diffusion Monte Carlo on cohesion (with LDA's fixed nodes, against r2SCAN+rVV10) gives Ba2Ca2P2O in #139 a ΔE_coh (DMC − DFT) of -0.30 eV/atom. PBE gives CsSmMnSe3 in #63 a density of 4.91 g cm⁻³ and a ΔE vs. competing phases of -8 meV atom⁻¹. r2SCAN+rVV10 predicts that ThCo3Ni2 in P6/mmm has a largest atomic magnetic moment of 1.68 μ_B, a saturation magnetization of 0.00 T, an unsigned degree of spin polarisation at E_F of 0.0 % and a magnetic energy difference ΔE = E_other − E_FM (lowest-energy other order) of -22 meV per magnetic atom. r²SCAN predicts that NbReSi in P-62m has a cell volume per atom of 14.8 Å³ per atom. r2SCAN+rVV10 gives Ra2CaBr6 in #14 a cell volume per atom of 35.4 Å³ per atom. r²SCAN predicts that pyrochlore iron trifluoride has a calculated energy gap of 2.37 eV. r²SCAN gives MnGeO4 in #109 a largest atomic magnetic moment of 2.44 μ_B, a saturation magnetization of 0.00 T and a magnetic energy difference ΔE = E_other − E_FM (lowest-energy other order) of -26 meV per magnetic atom. HSE06 predicts that LiAl(CO3)2 in R-3 has an ion-clamped dielectric constant of 2.67, a frequency of the lowest Γ-point optical mode of 211 cm⁻¹ and a max. Gamma-point phonon frequency (incl. LO/TO splitting) of 1671 cm⁻¹.